DFT results

Calculations on the O_N–Sc_Al center in w-aluminium nitride (charge 0, spin 1/2, about C1 symmetry, nucleus: Al with 4 N at 1.87 to 1.91 Å, 3.0 Å from the atom with the most spin) with r2SCAN on HSE06 geometries yield a ²⁷Al CQ of -2.22 MHz and a Voronoi spin population of the atom of 0.061 electrons.